Computed values

* InGa6Sb5As2 (space group R3m): PET-MAD-S 1.6 (machine-learned potential) elastic constant C44 26.95 GPa, Poisson's ratio (Hill average) 0.256, Vickers hardness (empirical estimate) 4.559 GPa, longitudinal speed of sound in a polycrystal 4.100 km/s, transverse speed of sound in a polycrystal 2.347 km/s, elastic Debye temperature 255.8 K